{"compound": "ordered In0.25Ga0.75Te0.25Se0.75", "space_group": "P1, No. 1", "system": "Se-site As (AsSe) (site 6 of 6), 1/12 substitution", "method": "BEEF-vdW", "remark": "doubtful: the moment doesn't fit the electron count, so bands are partly filled on this k-mesh", "net spin magnetic moment per cell [μB]": 0.552, "maximum atom-resolved spin moment [μB]": 0.045}
{"compound": "HfAgCuIn", "space_group": "F-43m, No. 216", "system": "(110)-oriented surface, 13.8 Å thick layer", "method": "DFT-r2SCAN", "remark": "doubtful: the cells may differ in a second way, such as a distortion that only some of them made, so their differences needn't come from the stated change", "E_surf [J/m2]": 1.29}
{"compound": "YAgSSe", "space_group": "R-3m, No. 166", "system": "(0001)-oriented surface, 10.9 Å thick layer", "method": "DFT-PBEsol", "E_surf [J/m2]": 0.35}
{"compound": "Pd6SiSb2", "space_group": "P-62m", "method": "r²SCAN+SOC", "remark": "doubtful: it includes the strain energy of another functional's geometry", "ΔEf [eV/atom]": -0.53}
{"compound": "CaBi2O6", "space_group": "P-31m, No. 162", "system": "neutral He at an interstitial site (He(i)), 27-atom cell, chemical potentials of the pure elements", "method": "SevenNet-0+D3(BJ) (machine-learned potential)", "formation energy E_f [eV]": 0.51}
{"compound": "ordered Sn0.2Ge0.8Se0.8Te0.2", "space_group": "R3m, No. 160", "system": "(11-20)-oriented surface, 8.0 Å thick layer", "method": "DFT-PBEsol", "ionization potential [eV]": 4.77}
{"compound": "W8Sn", "space_group": "I4/mmm, No. 139", "method": "PET-OMAD-S (machine-learned potential)", "average volume per atom [Å3/atom]": 16.1}
{"compound": "SbAsO3", "space_group": "P21/c, No. 14", "system": "ultrathin sheet, N = 2 layers", "method": "HSE06+D3", "energy of cleavage [J/m2]": 0.24}